Simulation summary

Calculations on an Ag_{Ni} center (next to 6 Al and 7 Ni) in Ni5Al3 (Cmmm, orthorhombic) (1/20 substitution) with OFR2 (remark: doubtful: it includes the strain energy of another functional's geometry) yield a substitution energy of 1.60 eV.